Computed values

PBEsol predicts that Pb2AlTaO6 (space group P4/mmm) has an incompressibility of 191 GPa.